[DFT (PBE)] FeB-type MnB in Pnma, +1% uniaxial strain along [100]: total magnetic moment per atom = 0.93 Bohr magnetons per atom; vs observed: unstrained MnB (Pnma): saturation moment per atom 0.96 μB (0 K)
[optB86b-vdW] orthorhombic LaMnO3, +1.6% biaxial strain parallel to (001): average DOS within approximately ±0.4 eV of the Fermi level = 0.212 states/eV per atom, spin polarization near the Fermi level = 18.09 %, maximum local spin moment = 3.595 μB; vs observed: unstrained LaMnO3 (Pnma): ordered moment 3.7 μB (for Mn)
[r2SCAN meta-GGA] Hf3CN2 in Cmcm, #63: E_form = -1.70 eV per atom
[DFT (PBE)] Li2NbTaO6 in R3: unit-cell parameter a = 5.250 Å, unit-cell edge length c = 14.45 Å, D_calc = 5.542 g/cm3, average nearest-neighbor distance ⟨dNN⟩ = 1.960 Å
[revPBE] CaMg4Zr in P-6m2, #187: volume per atom = 25.6 Å³ per atom
[PET-OMAD-S (machine-learned potential)] Cu2CaSiTe4 in I-42m, #121: E_form = -0.34 eV per atom
[MACE-MPA-0 (machine-learned potential)] ordered Si0.1Ge0.9 in R3m, #160: elastic constant C44 = 38.16 GPa, Voigt-Reuss-Hill Poisson ratio ν_VRH = 0.258, Vickers hardness HV from an empirical formula = 6.523 GPa, polycrystalline P-wave velocity = 5.190 km/s, shear sound speed (polycrystalline) = 2.965 km/s, Debye temperature ΘD from the average sound velocity = 344.7 K
[PBE+U] Sr4V6WO16 in I-43m, #217: unit-cell parameter a = 10.18 Å